DFT results

Crystal  Symmetry  Case  Theory  Remark  Result
AgH4NSe4W  I-4, #82  -  HSE06+D3  -  calculated smallest direct gap 2.299 eV; median energy of the optical transitions 5.199 eV
GeIO6Sc  P312, #149  at the lattice parameters of ScPbIO6  HSE  -  calculated smallest direct gap 3.262 eV; median energy of the optical transitions 7.876 eV
Ca8GeP8Sn3  P1, #1  -  HSE  -  calculated smallest direct gap 1.360 eV
Ag2HgS2Se2Si  C2, #5  -  SCAN0  -  calculated smallest direct gap 2.177 eV
double perovskite Ba2CdO6W  Fm-3m, #225  -  HSE  -  calculated smallest direct gap 4.800 eV; shear modulus (Hill average) 58.91 GPa; Young's modulus (Hill average) 153.7 GPa; elastic constant C11 211.9 GPa; elastic constant C12 90.76 GPa; elastic constant C44 57.81 GPa
C4Cl6Ge2O4Ru  P21/c  at 3 GPa  HSE06+D3  -  calculated smallest direct gap 4.405 eV
Mg2Hg3Se5  I-4m2  on the lattice of Mg2Hg3S5  HSE  -  calculated smallest direct gap 1.427 eV; median energy of the optical transitions 5.971 eV
H6N4NiO4  C2/m, #12  at a pressure of 6 GPa  r²SCAN+rVV10  -  calculated smallest direct gap 1.558 eV
montroydite (mercury(II) oxide)  Pnma, #62  -0.75% [100] uniaxial strain  DFT-LDA  -  calculated smallest direct gap 1.455 eV
ZrAs2O6F2  P-3m1  +2.4% uniaxial strain along [0001]  evGW0@r²SCAN  -  calculated smallest direct gap 7.374 eV
KBa2O6I  R-3  +1.6% uniaxial strain along [11-20]  HSE  doubtful: the cells may differ in a second way, such as a distortion that only some of them made, so their differences needn't come from the stated change  calculated smallest direct gap 5.135 eV; energy relative to the unstrained cell 0.184 meV/atom; uniaxial stress, positive in tension 0.834 GPa
BaCa2FGaO4  I4/mcm, #140  biaxially strained by -3% in the (001) plane, cell otherwise fixed  HSE  -  calculated smallest direct gap 6.417 eV; energy relative to the unstrained cell 21.04 meV/atom; mean in-plane stress, positive in tension -8.054 GPa